triclinic Ga2In5P7 (P1, No. 1), tin substituting for indium (site 3 of 5), 1-in-10 replacement / mBEEF / computed max. energy gap near EF 1.119 eV / computed HOMO-LUMO gap 0.000 eV
orthorhombic copper zinc silicon sulfide, tungsten substituting for silicon, 1-in-4 replacement / LC-ωPBE / computed max. energy gap near EF 6.603 eV / computed HOMO-LUMO gap 6.603 eV / total magnetic moment per cell 2 μ_B / largest local magnetic moment (spin contribution) 1.246 μ_B; vs experimental value: undoped Cu2ZnSiS4 (orthorhombic, wurtzite-derived, Pmn21): band gap = 3.04 eV
hexagonal gallium oxide (P63/mmc, No. 194), neutral interstitial fluorine atom, simulation box of 40 atoms / HSEsol / computed max. energy gap near EF 1.909 eV / computed HOMO-LUMO gap 1.909 eV / total magnetic moment per cell 1 μ_B / largest local magnetic moment (spin contribution) 0.653 μ_B; vs experimental value: undoped Ga2O3 (C2/m): band gap = 4.98 eV
ST12 germanium, substitutional magnesium impurity (site 1 of 2), 1-in-48 replacement / DFT-HSE06 / computed max. energy gap near EF 0.238 eV / computed HOMO-LUMO gap 0.000 eV
tetragonal InBa3Se4Cl (I4/mcm, No. 140) / DFT-HSE06 / computed max. energy gap near EF 3.321 eV / computed HOMO-LUMO gap 3.321 eV
orthorhombic ZnCd2S3 (Pmn21, No. 31) / TASK / computed max. energy gap near EF 2.809 eV / computed HOMO-LUMO gap 2.809 eV
In3Ga5N8 (Pm) / DFT-HSE06 / computed max. energy gap near EF 1.861 eV / computed HOMO-LUMO gap 1.861 eV
triclinic Zn4Hg2STe5 (P1, No. 1), indium substituting for zinc (site 4 of 4), 1-in-12 replacement / GAM / computed max. energy gap near EF 0.314 eV / computed HOMO-LUMO gap 0.000 eV
rock salt zinc oxide (Fm-3m, No. 225), platinum substituting for zinc, 1-in-27 replacement / r2SCAN+SOC / computed max. energy gap near EF 0.512 eV / computed HOMO-LUMO gap 0.512 eV; vs experimental value: undoped ZnO (phase not stated): band gap = 3.37 eV (direct, bulk, approximate)
vacancy-ordered double perovskite rubidium hexabromotitanate(IV), antimony substituting for titanium, 1-in-4 replacement / DD-RSH-CAM (remark: doubtful) / computed max. energy gap near EF 1.766 eV
Zn8SSe7 (P1), Fe substituting for Zn (site 3 of 6), 1 in 24 / DFT (LDA) (remark: doubtful) / computed max. energy gap near EF 0.828 eV
orthorhombic CrZn2MgN4 (Pmn21, No. 31), gallium substituting for zinc, 1-in-8 replacement / LC-ωPBE (remark: doubtful) / computed max. energy gap near EF 6.396 eV